DFT results

N₂NbZr [#123] by RPA@r2SCAN (remark: doubtful: the cell and its end members may not have kept one structure) => enthalpy of mixing ΔH_mix from the Fm3̄m end members ZrN and NbN 9.329 meV atom⁻¹